Simulation summary

V2FeGaN [P4/mmm]; r2SCAN meta-GGA; density: 6.875 g/cm³; mean distance to the nearest neighbour: 2.091 Å; lattice constant a: 3.911 Å; lattice constant c: 3.813 Å; mean distance from the V site to its 2 nearest neighbours: 1.955 Å
CaPb2S3 [I4/mmm]; PET-OMAD-S (machine-learned potential); volume: 24.8 Å³/atom
MgSc2ZrO6 [R3]; r2SCAN meta-GGA; elastic constant C33: 251.3 GPa; elastic constant C44: 83.04 GPa; Poisson's ratio (Hill average): 0.294; longitudinal speed of sound in a polycrystal: 8.144 km/s; transverse speed of sound in a polycrystal: 4.401 km/s; elastic Debye temperature: 644.3 K
Nb3Si5C8 [P3m1], at 9 GPa; r2SCAN meta-GGA; density of states within about 0.4 eV of the Fermi level: 0.328 states/eV per atom
FeIr4Cd3 [P4/mmm]; MACE-MPA-0 (machine-learned potential); lowest optical phonon at the zone centre (negative if imaginary): 26.52 cm⁻¹
InGa3PAs3 [P3m1]; DFT-LDA (remark: doubtful: it includes the strain energy of another functional's geometry); formation energy: -0.27 eV/atom
Co2AgSi4 [R-3m]; LAK (remark: doubtful: it includes the strain energy of another functional's geometry); formation energy: 0.00 eV/atom
AuLi2 [Immm]; SCAN (remark: doubtful: it includes the strain energy of another functional's geometry); formation energy: -0.57 eV/atom
ordered CoRuGe0.5Si0.5 [P4mm]; r2SCAN meta-GGA (remark: doubtful); formation energy: 0.04 eV/atom
PdAuIn4 [P4/mmm]; r2SCAN meta-GGA; lattice constant a: 4.574 Å; lattice constant c: 6.501 Å; density: 9.314 g/cm³; mean distance to the nearest neighbour: 2.785 Å
Co5Pd3 [R3m]; r2SCAN meta-GGA; lattice constant a: 2.628 Å; lattice constant c: 50.55 Å; density: 10.12 g/cm³; mean distance to the nearest neighbour: 2.536 Å; shortest distance from Co to its first shell of neighbours: 2.448 Å; longest distance from Co to its first shell of neighbours: 2.653 Å
Cd3PtAu2 [P4/mmm]; DFT (PBEsol); formation energy: -0.21 eV/atom
ordered Zn0.25Hg0.75Te [P-43m]; DFT (PBEsol); formation energy: -0.22 eV/atom
Co7Al [Fm-3m], +1.6% biaxial strain in the (001) plane, other dimensions held; DFT (PBEsol); net magnetic moment: 1.27 μB/atom
SnPt2S3Se3 [P3m1], -0.8% biaxial strain in the (0001) plane; rVV10 (remark: doubtful: the gap is so narrow that the bands may be inverted); mean electron effective mass: 0.47 m_e
CaNiO2 [P4/mmm]; r2SCAN-L (remark: doubtful); net magnetic moment: 0.10 μB/atom
HgBr2 [Cmc2_1]; HSE06@PBE; theoretical band gap: 3.31 eV; vs lab value: band gap = 3.5 eV
Ag9Li [Pmmm]; optB88-vdW (remark: doubtful: it includes the strain energy of another functional's geometry); formation energy: -0.04 eV/atom
CrPt2In [P4/mmm], +2.4% biaxial strain in the (001) plane; WC; net magnetic moment: 0.00 μB/atom
AsOF [P2_1], started as P1; RPA@r2SCAN (remark: doubtful: it includes the strain energy of another functional's geometry); formation energy: -1.72 eV/atom
Mn2Fe2PdNi3 [C2/m]; HSEsol; density of states within about 0.4 eV of the Fermi level: 0.350 states/eV per atom; largest spin moment on one atom: 4.044 μB
Nb2As2P [Cm]; DFT (PBEsol); density of states within about 0.2 eV of the Fermi level: 0.522 states/eV per atom
Nb2NiAs [P2_1/m]; DFT (PBEsol); volume: 15.1 Å³/atom
GeSeTe [P1]; r2SCAN+D3(BJ); formation energy: -0.11 eV/atom
FeAuSb4 [P2/m], +1.5% biaxial strain in the (001) plane; WC; density of states within about 0.2 eV of the Fermi level: 0.606 states/eV per atom; energy relative to the unstrained cell: 5.676 meV/atom; mean in-plane stress, positive in tension: 2.509 GPa
Rb2ScRuO6 [Fm-3m], on the lattice of K2ScRuO6; DFT-LDA; density of states within about 0.2 eV of the Fermi level: 0.364 states/eV per atom
C8H10P2 [P2_1/c]; HISS (remark: doubtful); mean electron effective mass: 1.66 m_e
Sr2IrInO6 [C2/m], +1.5% biaxial strain in the (001) plane, other dimensions held; DFT (PBEsol); density of states within about 0.2 eV of the Fermi level: 0.494 states/eV per atom; spin polarisation near the Fermi level: -78.71 %; largest spin moment on one atom: 1.084 μB; energy relative to the unstrained cell: 5.421 meV/atom; mean in-plane stress, positive in tension: 4.632 GPa
Zr2W2N3 [C2/m], -1.6% uniaxial strain along [100]; HSE06 hybrid DFT; theoretical band gap: 0.00 eV
ζ′-Au5Sn, +3% biaxial strain in the (0001) plane; PET-OMat-S (machine-learned potential); energy relative to the unstrained cell: 6.766 meV/atom; mean in-plane stress, positive in tension: 1.694 GPa
ordered Mg0.2Zn0.8S0.2Se0.8 [R3m], +1.5% biaxial strain in the (10-10) plane; evGW0@PBEsol; theoretical smallest direct gap: 2.565 eV
Sr2ScFe3O9 [P-3m1], on the lattice of Sr2LaFe3O9; TM; density of states within about 0.4 eV of the Fermi level: 0.360 states/eV per atom; spin polarisation near the Fermi level: -48.35 %; largest spin moment on one atom: 3.045 μB